Computed values

We ran PBEsol on Sr2Fe2OSe2F2 (I4/mmm) and found that its magnetic moment per atom is 0.86 μ_B/atom.

When a (11-20) thin film of GdCuO2 (slab thickness of about 7 Å, indexed in the ordered cell, Gd atoms nearest the surface replaced with Ga) is calculated with HISS, the magnetic moment per atom is 0.88 μ_B/atom.

We ran HSE06 on the (100) surface of SrMnSi (P4/nmm) (5.9 Å film) and found that its magnetic moment per atom is 1.00 μ_B/atom.

We ran r2SCAN on V3CrSe8 (R-3m) and found that its magnetic moment per atom is 0.45 μ_B/atom.

We ran PBEsol on LiAg3Ru2O6 (C2/m) and found that its magnetic moment per atom is 0.33 μ_B/atom.

When a (100)-oriented surface of V2Ni3 (Cmcm) (film thickness 6.3 Å) is calculated with PBEsol, the magnetic moment per atom is 0.52 μ_B/atom.

We ran HSE06+D3(BJ) on CuSiO3 (Pmma) (remark: not the ground state) and found that its magnetic moment per atom is 0.20 μ_B/atom.

When BaLaFeO4 (I4mm) is calculated with PBEsol, the magnetic moment per atom is 0.50 μ_B/atom.

We ran PBEsol on Mo2Co5Rh (Amm2) and found that its magnetic moment per atom is 0.20 μ_B/atom.

When a (001) thin film of Fe5Ni6Ge (~10 Å thick, indexed on the ordered crystal's axes) is calculated with HSE06, the magnetic moment per atom is 1.58 μ_B/atom.

When a (100)-oriented surface of NaFe2Sb2 (I4/mmm) (film thickness 3.5 Å) is calculated with PBEsol, the magnetic moment per atom is 1.00 μ_B/atom.

We ran HISS on a (010) thin film of PtCoGe (slab thickness of about 9 Å, indexed in the ordered cell, Co atoms nearest the surface replaced with Ru) and found that its magnetic moment per atom is 0.58 μ_B/atom.

We ran PBEsol on Mn4FePtNi4 (P4/m) and found that its magnetic moment per atom is 2.05 μ_B/atom.

When a (110)-oriented surface of L21 ZrCo2Al (film thickness 10.6 Å) is calculated with HSE06, the magnetic moment per atom is 0.47 μ_B/atom.

We ran HSE06 on Zr5MnSb2 (I4/mcm) and found that its magnetic moment per atom is 0.23 μ_B/atom.

We ran r2SCAN on the (110) surface of Ti4MnCo5 (P4/mmm) (6.2 Å film) (remark: doubtful) and found that its magnetic moment per atom is 0.63 μ_B/atom.

We ran optB88-vdW on a (11-20) thin film of BaNiF6 (approximately 11 Å thick, with Cl on the outermost F sites) and found that its magnetic moment per atom is 0.12 μ_B/atom.

We ran r2SCAN on MoMn2Al (P4/mmm) (remark: doubtful) and found that its magnetic moment per atom is 1.34 μ_B/atom.

When Sc5MnCu4 (P4/mmm) is calculated with r2SCAN, the magnetic moment per atom is 0.30 μ_B/atom.

We ran revTPSS on CrSb3SeS7 (R3m) and found that its magnetic moment per atom is 0.15 μ_B/atom.

When Ti2Mn2NiRuAl2 (P-4m2) is calculated with BEEF-vdW, the magnetic moment per atom is 0.33 μ_B/atom.

We ran r2SCAN on a (100)-oriented surface of PdNi4Cu4 (I4/mmm) (film thickness 7.6 Å) and found that its magnetic moment per atom is 0.27 μ_B/atom.

When UGeTe (I4/mmm) is calculated with HISS, the magnetic moment per atom is 0.67 μ_B/atom.

When Ni4Cu3 (I4/mmm) is calculated with r2SCAN, the magnetic moment per atom is 0.36 μ_B/atom.

We ran PBEsol on a (110)-oriented surface of Mn2ZnGa (Fm-3m) (film thickness 8.3 Å) and found that its magnetic moment per atom is 1.36 μ_B/atom.

We ran LDA on a nanosheet of rhombohedral CrCl3 (layer count 1) and found that its magnetic moment per atom is 0.75 μ_B/atom.

We ran r2SCAN on a (11-20)-oriented surface of RbMnVCl6 (P312) (film thickness 6.3 Å) and found that its magnetic moment per atom is 0.78 μ_B/atom.

We ran HSE06 on Sm2O3 (P-3m1) and found that its magnetic moment per atom is 2.00 μ_B/atom.

When Rh3Co5 (P2/m) is calculated with BEEF-vdW, the magnetic moment per atom is 1.34 μ_B/atom.

We ran r2SCAN on Zr2FeZn (Cmmm) and found that its magnetic moment per atom is 0.10 μ_B/atom.

When a (110)-oriented surface of IrRhCoAl3 (P4mm) (film thickness 6.2 Å) is calculated with r²SCAN+rVV10 (remark: doubtful), the magnetic moment per atom is 0.14 μ_B/atom.

We ran GAM on a (110)-oriented surface of K2NaCrH6 (Fm-3m) (film thickness 8.5 Å) and found that its magnetic moment per atom is 0.30 μ_B/atom.